Within DD-PBE0 on HSE06 geometries, the B(Ga)-B(Ga) complex in wurtzite gallium(III) nitride (#186) (charge +1, spin 1/2, about C1 symmetry, nucleus: Ga with 4 N at 1.93 to 1.99 Å, 4.36 Å from the atom with the most spin) is found to have a CQ(⁶⁹Ga) of 9.19 MHz and a site spin magnetisation (Voronoi-cell integration) of 0.013 electrons.